DFT results

Task: estimate the DFT (r2SCAN) result for Rb2PaF6 (rubidium protactinium fluoride) (P4_2/mnm).
Answer: effective mass of conduction electrons within the a–b plane 0.65 m0 and electron effective mass along the c axis 0.77 m0

Q: What does r2SCAN+rVV10 give for Cs3KH4 (Cmmm)?
A: The electron DOS mass mde is 0.51 m0, the Nc at 300 K is 9.1e+18 cm^-3, the ΔE to next CB is 0.20 eV, the hole mass is 0.82 m0, the DOS effective mass m*_DOS (holes) is 1.1 m0 and the effective density of states in the valence band at 300 K is 3.1e+19 cm^-3.